DFT results

With r²SCAN+rVV10, we obtain for a freestanding HfO2 membrane with (210) faces and 8 cation layers, derived from the antipolar orthorhombic Pbca polymorph (indexed on a 10.0 × 5.2 × 5.0 Å cell, with 3 H2O taken up on each face per 73 Å² cell) (remark: not checked against measurements) a mean d(M–OH) for surface OH bonded to 3 cations of 2.27 Å and an average Bader charge of surface OH bonded to 3 cations of -0.69 e.